Crystal & System & Functional & Remark & Atomic s spin population ρ$_{s}$ in the PAW sphere [electrons] & p-projected spin density integrated over the atomic PAW sphere [electrons] & d-projected spin population within the atomic PAW sphere [electrons] \\
\hline
amorphous InGaZnO$_{4}$ (a-InGaZnO$_{4}$) & In atom (neighbours O at 2.08, 2.11, 2.20, 2.24, 2.25 and 2.41 Å; nearest metal Zn at 2.99 Å; 4.59 Å from the defect) at an O vacancy (charge +1; the missing O was bonded to 2 Ga and 1 Zn; nearest metals Ga at 1.7 Å, Zn at 1.9 Å, In at 2.8 Å, Ga at 2.8 Å and In at 3.4 Å) & LAK on r²SCAN geometries & a learned potential made the glass; this form is never the stable one in HSE06 & 0.004 & 0.002 & 0.001 \\